## Ga3NPAs (Imm2), (010) surface, 3.7 Å film
mBEEF results
remark: doubtful: it includes the strain energy of another functional's geometry
surface energy: 0.5 J/m²